MgHfSi2O7 in C2, #5, +1.5% uniaxial deformation along [010] / PBE (remark: doubtful) / hole effective mass (harmonic mean over directions): 2.648 m_e